Within DFT (PBEsol), MgZn$_7$S$_7$Se [No. 156] is found to have a wavenumber of the lowest-lying optical phonon at the Brillouin zone centre (negative if imaginary) of 28.28 cm⁻¹, an isotropic average of the lattice thermal conductivity tensor at 300 K of 13.68 W/(m·K), a κ$_{ph}$(300 K) perpendicular to the c axis of 15.64 W/(m·K), a c-axis lattice thermal conductivity at 300 K of 9.764 W/(m·K) and an average lattice thermal conductivity of the isotopically pure crystal at 300 K of 14.65 W/(m·K). Within r²SCAN+rVV10, ZrPt2S5Se [Cm] is found to have a density ρ of 6.168 g/cm3, a mean distance to the closest neighbouring atom of 2.429 Å, a lattice parameter a of 13.62 Å, a lattice constant b of 3.593 Å, a c-axis length of 8.316 Å and a lattice angle β of the conventional cell of 107.6 deg. Within vdW-DF3-opt1, CaRhAg [Imma] is found to have a theoretical E$_g$ of 0.00 eV. Within r2SCAN meta-GGA, Ga$_2$CS [No. 122] (remark: doubtful: two programs disagree under PBEsol) is found to have a lattice parameter a of 5.072 Å, a c-axis length of 9.810 Å, a mean distance to the closest neighbouring atom of 2.086 Å, a minimum first-shell coordination distance d$_{min}$ of C of 1.977 Å and a maximum distance from C to its first-shell neighbors of 1.977 Å. Within r2SCAN meta-GGA, WC-type MoP (under biaxial strain of +1% in the (0001) plane) is found to have an ab-plane electron-phonon resistivity at 300 K of 13.12 μΩ-cm, a phonon contribution to the c-axis resistivity at 300 K of 9.604 μΩ-cm, an electron-phonon coupling constant λ of 0.281 and an electron mean free path λ (300 K) of 10.10 nm. CsPbBr$_3$ [No. 167] (under biaxial strain of +3% in the (0001) plane) was studied in MACE-MPA-0+D3(BJ) (machine-learned potential) (remark: without LO-TO splitting), where its highest-frequency Γ mode without LO–TO splitting equals 146 cm⁻¹. Sn$_3$Si$_4$ [No. 166] was studied in PET-MAD-S 1.6 (machine-learned potential), where its K$_0$ equals 61 GPa. Within DFT (PBEsol), β-SrCN$_2$ [No. 166] is found to have an ω$_{max}$(Γ) of the simulation cell of 2045 cm⁻¹. SiSn [No. 156] (under biaxial strain of +2.4% in the (10-10) plane) was studied in GFN1-xTB (tight binding), where its E(ε) − E(0) equals 8.747 meV per atom and its mean in-plane stress (negative in compression) equals 2.228 GPa. Sc$_2$Co$_3$PtAg$_2$ [No. 69] was studied in r2SCAN meta-GGA, where its average DOS within approximately ±0.4 eV of the Fermi level equals 0.518 states/eV per atom, its spin polarization P close to the Fermi level equals -52.06 %, its ω$_{max}$(Γ) of the simulation cell equals 272.4 cm⁻¹ and its largest on-site spin moment equals 1.526 Bohr magnetons. Within r2SCAN meta-GGA, TiNb$_2$Sb [No. 131] is found to have a formation energy of -0.37 eV per atom. CdCuZn$_2$ [No. 123] was studied in DFT (PBEsol), where its theoretical E$_g$ equals 0.00 eV. Within GFN1-xTB (tight binding), Ga3AlNAs3 [Pm] (+0.5% biaxial strain in the (001) plane) is found to have an E(ε) − E(0) of 0.404 meV per atom and a mean in-plane stress (negative in compression) of 0.624 GPa. Within HSE06 hybrid DFT, Zn$_2$Si$_2$P$_2$SbAs [No. 5] is found to have an average distance between As and its 4 nearest neighbours of 2.405 Å and an average distance between Sb and its 4 nearest neighbours of 2.559 Å. Sc$_2$RuNi [No. 123] was studied in DFT (PBEsol), where its K$_0$ equals 136 GPa. Within DFT (PBEsol), Ru$_2$NiGa [No. 123] is found to have an average DOS within approximately ±0.2 eV of the Fermi level of 0.960 states/eV per atom, an avg. Fermi velocity v$_F$ of 3.573 10⁵ m/s, a G$_H$ of 111.3 GPa, an E$_{Hill}$ of 291.6 GPa, a second-order elastic constant C$_{11}$ of 452.3 GPa and a second-order elastic constant C$_{12}$ of 93.88 GPa.